La3Ir2Si4 [C2/m] by r2SCAN => elastic stiffness constant C44 39.0 GPa, elastic stiffness constant C55 68.3 GPa, elastic stiffness constant C66 43.7 GPa, elastic stiffness constant C15 -18.3 GPa, elastic stiffness constant C25 -10.8 GPa, elastic stiffness constant C35 -24.6 GPa
Mg2HfIn4 [Cmmm] by r2SCAN => G 31.9 GPa, E 81.3 GPa, Poisson's ratio σ 0.28, ρ_calc 6.78 g/cm3, B 60.2 GPa, elastic anisotropy (universal index) 0.31
PdPt₃Sb₈ [R3̄] by r2SCAN => calculated Eg (with SOC) 0.00 eV
InAsSe3 [C2/m] by r²SCAN + SOC => r2SCAN band gap with spin-orbit coupling 0.43 eV